Computed values

Task: estimate the HSE06 result for the nitrogen–vacancy complex (N_O–V_In) in bixbyite indium sesquioxide (charge 0, spin 1, on the In site with 6 O at a mean 2.19 Å, about C1 symmetry, nucleus: In with 5 O at 2.10 to 2.20 Å and 1 N at 2.54 Å, 2.54 Å from the atom with the most spin) (remark: the isotropic part lacks core polarization).
Answer: isotropic part of the ¹¹⁵In hyperfine interaction 39.1 MHz and b(¹¹⁵In) (A∥ = a + 2b) 8.94 MHz